tetragonal Cs2NaAlBrF5 (space group I4mm, No. 107) / LDA (remark: doubtful: the cell and its end members may not have kept one structure) / ΔE_mix vs. Fm-3m Cs2NaAlF6 and Fm-3m Cs2NaAlBr6 102.5 meV/atom
tetragonal Cs2NaAlBr5F (space group I4mm, No. 107) / r2SCAN+D3(BJ) (remark: doubtful: the cell and its end members may not have kept one structure) / ΔE_mix vs. Fm-3m Cs2NaAlF6 and Fm-3m Cs2NaAlBr6 12.12 meV/atom